Computed values

r²SCAN run on NbSi (space group #62) finished: formation energy = -0.59 eV per atom
LDA run on Ni5GeAs (space group #123) finished: calculated band gap = 0.00 eV
AM05 run on Rb3KGe2As4 (space group #8) finished: mean electron effective mass = 0.17 electron masses
r²SCAN run on SnMn3 (space group #99) finished: net magnetic moment = 0.00 μB per atom